Crystal, Space group, Case, Method, Remark, Result
LuScSe2, P-3m1, 4/4 superlattice, r2SCAN meta-GGA, "doubtful: the k-mesh, or the interpolation on it, may be too coarse", electronic DOS in a window of about ±0.4 eV centered on the Fermi energy 0.422 states/eV per atom
Fe4MnCoPt4Ni2, P4mm, 1/1 superlattice, HSE06 hybrid DFT, doubtful: it includes the strain energy of another functional's geometry, formation energy per atom -0.37 eV atom⁻¹
LiTlBr4, C2/m, -, DFT-LDA, -, compression modulus 23 GPa
AuAlSn, Pmmn, 2/2 superlattice, DFT (PBEsol), -, theoretical density 8.842 g/cm^3; mean nearest-neighbour (NN) spacing 2.651 Å; a-axis lattice constant 4.396 Å; b lattice parameter 6.404 Å; lattice constant c 9.144 Å; average nearest-neighbor distance around Al (CN = 4) 2.629 Å
NbSeS, P3m1, 3/3 superlattice, rev-vdW-DF2, -, electronic DOS in a window of about ±0.4 eV centered on the Fermi energy 0.538 states/eV per atom
In2Al2PNSb2, Pmm2, 1/1 superlattice, PET-OMat-S (machine-learned potential), -, Debye temperature ΘD from the average sound velocity 243.9 K
ordered Cu2Sn0.5Ge0.5STe2, Pmn2_1, 2/2 superlattice, r2SCAN meta-GGA, -, atomic volume 24.7 Å³ per atom
Ba3STeSe, P2/c, 2/2 superlattice, r2SCAN meta-GGA, -, hole eff. mass (directional harmonic avg.) 0.591 m0